β-Ga2O3, Rh at the Ga position, charge +1, spin 1/2, on the Ga site with 6 O at a mean 2.00 Å, about Cs symmetry, nucleus: Ga with 4 O at 1.82 to 1.88 Å, 3.36 Å from the atom with the most spin, mean of 2 alike | DD-PBE0 on HSE06 geometries (remark: the sign means little, as η is near 1) | quadrupole coupling eQVzz/h of ⁶⁹Ga 22.2 MHz
GaN, complex formed by Li at the Ga position and S at the N position, charge 0, spin 1/2, about Cs symmetry, nucleus: Ga with 4 N at 1.94 to 1.96 Å, 3.51 Å from the atom with the most spin, mean of 2 alike | PBEsol on HSE06 geometries | quadrupole coupling eQVzz/h of ⁶⁹Ga 3.27 MHz | net spin on the atom (in its Voronoi cell) -0.001 electrons